Computed values

compound  symmetry  case  functional  remark  result
Cd3ZnS2Te2  Pm  neutral Zn vacancy, 32-atom cell, from the pure elements  HSE06  doubtful: it includes the strain energy of another functional's geometry  ΔE_f 3.7 eV
HgZn2Se2Te  P3m1  (11-20) surface, 8.4 Å film  HSE06  -  surface energy 0.2 J m⁻²
IrGa2O6  Pnnm  (010) surface, 10.3 Å film  MACE-MPA-0 (machine-learned potential)  -  surface energy 0.9 J m⁻²
tetragonal Sc2Sb (101)  No. 129  7.3 Å film  r2SCAN  -  surface energy 1.5 J m⁻²